Simulation summary

Q: What does r2SCAN molecular dynamics give for the recoil ejection of SiI from the surface of hydrogen-terminated silicon (111) surface (one H per topmost atom) after replacing 0.9 hydrogen atoms per square nanometer with iodine (entire SiI fragment knocked perpendicularly away from the surface, initially held by 3 Si–Si bonds with its Si atom 2.49 Å lower than the highest atom, lateral cell area 1.15 nm², 0 K) (remark: not checked against measurements; it's so stretched that it may come apart)?
A: The estimated outward kinetic energy Ek retained by SiI after ejection by a recoil of 30.81 eV is 19.43 eV and the estimated outward kinetic energy Ek retained by SiI after ejection by a recoil of 34.38 eV is 24.45 eV.